Computed values

Calculations on C on Te's site in free-standing monolayer 2H-WTe2 with HSE06 (remark: the defect holds the carrier little better than the perfect sheet does; such values missed their lab check) yield a transition level above valence band (-1/-2) of 1.77 eV, a transition level below conduction band (-1/-2) of -0.24 eV and a transition level relative to the vacuum level (-1/-2) of -3.23 eV.
With DD-RSH-CAM, we obtain for the Rh_Si defect in diamond cubic Si (remark: less sure for a partly filled d or f shell) a transition level above valence band (+1/0) of 0.54 eV and a transition level below conduction band (+1/0) of 0.54 eV. Experiment gives Si (Fd-3m) a defect level below the conduction band of 0.57 eV (for Rh, donor, substitutional) and a defect level below the conduction band of 0.52 eV (for Rh, donor, substitutional).
Calculations on the Ta_Si defect in sinoite (Si₂ON₂) with r2SCAN with HSE06 band edges (remark: spin-orbit coupling matters here, and is left out; less sure for a partly filled d or f shell; the host's gap may be too narrow; this method missed its lab check) yield a transition level above valence band (+1/0) of 3.86 eV, a transition level below conduction band (+1/0) of 2.76 eV, a transition level above valence band (0/-2) of 5.09 eV and a transition level below conduction band (0/-2) of 1.52 eV.
With r2SCAN, we obtain for the N_O-Hᵢ complex in monoclinic HfO₂ (4-fold Hf-coordinated O site, mean distance 2.20 Å, total magnetic moment 1 μB for q = -1 and 0 μB for q = -2, metastable configuration for q = -1) (remark: one charge is never the lowest (negative U); the pair isn't bound at some charges; this method missed its lab check) a transition level above valence band (-1/-2) of 2.13 eV and a transition level below conduction band (-1/-2) of 2.46 eV.
With PBEsol on r2SCAN geometries, we obtain for a-SiO₂ (low density) containing one interstitial Zn atom (energetically preferred site of each cell, arithmetic mean over cells) (remark: not checked against measurements; the glass is a bond-switching model) a transition level above valence band (+2/0) of 1.98 eV.
Calculations on Hf on Zr's site in free-standing monolayer 1T-ZrS2 with rev-vdW-DF2 (remark: such values missed their lab check) yield a transition level above valence band (+2/0) of -0.58 eV, a transition level below conduction band (+2/0) of 1.71 eV and a transition level relative to the vacuum level (+2/0) of -7.17 eV.
Calculations on the Bᵢ defect in 4H-SiC (space group P6₃mc) (overall spin moment 1 μB when the defect charge is +2, 0 μB when it is +1) with HISS (remark: this method missed its lab check) yield a transition level above valence band (+2/+1) of 1.83 eV and a transition level below conduction band (+2/+1) of 1.85 eV.
Calculations on the Hf_Mg defect in normal spinel MgAl₂O₄ with G0W0@r2SCAN + r2SCAN relaxation energies (remark: spin-orbit coupling matters here, and is left out; less sure for a partly filled d or f shell; the host's gap may be too narrow; not converged with the cell's size; not checked against measurements) yield a transition level above valence band (+2/+1) of 6.76 eV.
With DD-RSH-CAM, we obtain for the Ta_Ge defect in ordered Ge₀.₂₅Si₀.₇₅ (space group P-4m2) (chemically ordered alloy) (remark: spin-orbit coupling matters here, and is left out; less sure for a partly filled d or f shell; this method missed its lab check) a transition level above valence band (+1/0) of 0.29 eV, a transition level below conduction band (+1/0) of 0.60 eV, a transition level above valence band (0/-1) of 0.61 eV and a transition level below conduction band (0/-1) of 0.29 eV.
With r2SCAN, we obtain for the Nb_Ge defect in alpha-Ge (overall spin moment 1 μB when the defect charge is 0, 2 μB when it is -1) (remark: one charge would lose its carrier to a band; this method missed its lab check) a transition level above valence band (0/-1) of -0.01 eV and a transition level below conduction band (0/-1) of 0.46 eV.
With r2SCAN with HSE06 band edges, we obtain for the Ti_Li defect in ferroelectric LiTaO₃ (remark: less sure for a partly filled d or f shell; the host's gap is unsure; this method missed its lab check) a transition level above valence band (+3/+2) of 3.89 eV, a transition level below conduction band (+3/+2) of 1.55 eV, a transition level above valence band (+2/+1) of 4.57 eV and a transition level below conduction band (+2/+1) of 0.87 eV.
With DD-RSH-CAM, we obtain for the Zn_Mo defect in 2H-MoSe₂ (remark: a charge may not be stable) a transition level above valence band (+1/0) of 0.01 eV, a transition level below conduction band (+1/0) of 1.37 eV, a transition level above valence band (0/-1) of 0.09 eV and a transition level below conduction band (0/-1) of 1.30 eV.
With G0W0@r2SCAN + r2SCAN relaxation energies, we obtain for the Cd_Cu defect in Cu₂O (space group Pn-3m) (remark: spin-orbit coupling matters here, and is left out; a doubtful quasiparticle; not converged with the cell's size; not checked against measurements) a transition level above valence band (0/-1) of 1.54 eV.
Calculations on the Sb_S defect in zinc-blende ZnS (space group F-43m) with DD-RSH-CAM (remark: this method missed its lab check) yield a transition level above valence band (+3/+1) of 0.75 eV, a transition level below conduction band (+3/+1) of 3.35 eV, a transition level above valence band (+1/0) of 1.32 eV, a transition level below conduction band (+1/0) of 2.78 eV, a transition level above valence band (0/-1) of 1.99 eV and a transition level below conduction band (0/-1) of 2.10 eV.
Calculations on the P_Nb defect in B-Nb₂O₅ (space group C2/c) with r2SCAN with HSE06 band edges (remark: the host's gap is unsure; the carriers probably lie mostly on the host's atoms) yield a transition level above valence band (+2/0) of 1.48 eV and a transition level below conduction band (+2/0) of 2.58 eV.
Calculations on Li on Al's site in CuAu-ordered GaAlAs2 (space group P-4m2) (an ordered alloy) with r2SCAN with HSE06 band edges yield a transition level above valence band (-1/-2) of 0.42 eV and a transition level below conduction band (-1/-2) of 1.43 eV.
With HSE06, we obtain for CH occupying one S site in an unsupported 1T-phase SnS₂ monolayer (remark: the defect holds the carrier little better than the perfect sheet does; such values missed their lab check) a transition level above valence band (+2/+1) of 0.06 eV, a transition level below conduction band (+2/+1) of 2.47 eV and a transition level relative to the vacuum level (+2/+1) of -7.39 eV.
Calculations on As on Si's site next to a vacancy of O in α-quartz SiO2 (space group P3221) (net spin 1 μB at charge +2 and 0 μB at charge +1, in a metastable form at charge +1) with r2SCAN (remark: it has rearranged away from the named sites; an unsure charge correction; this method missed its lab check) yield a transition level above valence band (+2/+1) of 0.26 eV and a transition level below conduction band (+2/+1) of 6.35 eV.
Calculations on the Pt_B defect in h-BN (space group P6₃/mmc) with G0W0@r2SCAN + r2SCAN+rVV10 relaxation energies (remark: spin-orbit coupling matters here, and is left out; less sure for a partly filled d or f shell; the host's gap may be too narrow; not converged with the cell's size; not checked against measurements) yield a transition level above valence band (+1/0) of 2.00 eV.
Calculations on the Y_Ta defect in Ta₃N₅ (space group Cmcm) (Wyckoff 4c, CN = 6 (N), d_avg = 2.08 Å) with r2SCAN with HSE06 band edges (remark: a charge may not be stable; less sure for a partly filled d or f shell) yield a transition level above valence band (+4/+3) of 0.18 eV, a transition level below conduction band (+4/+3) of 2.09 eV, a transition level above valence band (+3/+2) of 0.36 eV and a transition level below conduction band (+3/+2) of 1.92 eV.
With rev-vdW-DF2, we obtain for the vacancy V_W in free-standing ML 2H-WSe₂ (4% tensile biaxial strain) (remark: such values missed their lab check) a transition level above valence band (-1/-2) of 1.59 eV, a transition level below conduction band (-1/-2) of -0.50 eV and a transition level relative to the vacuum level (-1/-2) of -3.83 eV.
Calculations on the Ruᵢ defect in rhombohedral MoS₂ with r2SCAN+rVV10 with HSE06 band edges (remark: a lower state may be missing; less sure for a partly filled d or f shell; a charge may not be stable) yield a transition level above valence band (-1/-2) of 1.18 eV and a transition level below conduction band (-1/-2) of 0.25 eV.
Calculations on the B_Ti defect in tetragonal perovskite BaTiO₃ with HSE06 (remark: the perfect host is probably unstable at 0 K; the host's gap is unsure; not checked against measurements) yield a transition level above valence band (+3/+2) of 0.39 eV and a transition level below conduction band (+3/+2) of 2.98 eV.
Calculations on the Ti_In defect in ZB InP with G0W0@r2SCAN + r2SCAN+rVV10 relaxation energies (remark: less sure for a partly filled d or f shell; not converged with the cell's size; not checked against measurements) yield a transition level above valence band (+1/0) of 1.05 eV. When InP (F-43m) is measured, the defect level below the conduction band is 0.63 eV (for Ti, donor, Ti4+/Ti3+, DLTS).
With DD-r2SCAN, we obtain for the Cuᵢ defect in zinc-blende Si₀.₅Ge₀.₅ (space group F-43m) (ordered alloy, lowest-energy configuration for each charge state) (remark: not checked against measurements) a transition level above valence band (+1/0) of 0.80 eV, a pressure coefficient of the transition level's height above the valence band (+1/0) of -2 meV/GPa and a pressure coefficient of the transition level's depth below the conduction band (+1/0) of -14 meV/GPa.
With r2SCAN, we obtain for a vacancy of Hf next to a vacancy of O in HfSiO4 (space group I41/amd) (in its lowest form at each charge) (remark: not checked against measurements) a transition level above valence band (0/-2) of 0.79 eV, a pressure coefficient of the transition level's height above the valence band (0/-2) of 12 meV/GPa and a pressure coefficient of the transition level's depth below the conduction band (0/-2) of 13 meV/GPa.
Calculations on the W_Dy defect in C-type Dy₂O₃ (at the 8a Wyckoff position with 6 O nearest neighbours, average distance 2.28 Å) with HSE06 (remark: spin-orbit coupling matters here, and is left out; less sure for a partly filled d or f shell; the host's gap may be too narrow) yield a transition level above valence band (+3/+2) of 2.71 eV, a transition level below conduction band (+3/+2) of 2.76 eV, a transition level above valence band (+2/+1) of 3.53 eV, a transition level below conduction band (+2/+1) of 1.94 eV, a transition level above valence band (+1/0) of 4.13 eV and a transition level below conduction band (+1/0) of 1.34 eV.
Calculations on the N_O defect in monoclinic ZrO₂ (space group P2₁/c) (ground-state configuration in each charge state) with DD-r2SCAN (remark: its two charges lie on unlike sites or axes; not checked against measurements) yield a transition level above valence band (+2/-1) of 2.18 eV, a pressure coefficient of the transition level's height above the valence band (+2/-1) of 1 meV/GPa and a pressure coefficient of the transition level's depth below the conduction band (+2/-1) of 1 meV/GPa.
With DD-RSH-CAM, we obtain for the C_N defect in α-Si₃N₄ (at the 2a Wyckoff position with 3 Si nearest neighbours, average distance 1.73 Å) (remark: this method missed its lab check) a transition level above valence band (+1/0) of 2.03 eV, a transition level below conduction band (+1/0) of 5.22 eV, a transition level above valence band (0/-1) of 3.29 eV and a transition level below conduction band (0/-1) of 3.96 eV.
Calculations on Be on Al's site in wurtzite AlN (space group P63mc) (in its lowest form at each charge) with r2SCAN (remark: not checked against measurements) yield a transition level above valence band (0/-1) of 0.53 eV, a pressure coefficient of the transition level's height above the valence band (0/-1) of -12 meV/GPa and a pressure coefficient of the transition level's depth below the conduction band (0/-1) of 54 meV/GPa.
Calculations on the Rh_Ga defect in InGaZnO₄ (space group P2/m) (cation-ordered structure, total magnetic moment 0 μB for q = +2 and 1 μB for q = +1) with r2SCAN (remark: one charge would lose its carrier to a band; this method missed its lab check) yield a transition level above valence band (+2/+1) of -0.03 eV and a transition level below conduction band (+2/+1) of 1.82 eV.
Calculations on a vacancy of In in bixbyite In2O3 (space group Ia-3) (on the In site with 6 O neighbours at a mean 2.19 Å, net spin 1 μB at charge 0 and 0 μB at charge -1) with HSE06 (remark: one charge is never the lowest (negative U)) yield a transition level above valence band (0/-1) of 2.13 eV and a transition level below conduction band (0/-1) of 0.47 eV.